First-principles data

Task: estimate the PBEsol result for Ti6AlSn (P-3m1) (2 + 2 superlattice).
Answer: volume per atom 16.8 Å³/atom

Q: What does r2SCAN give for Ca2AgO3 (C2/m)?
A: The volume per atom is 13.6 Å³/atom.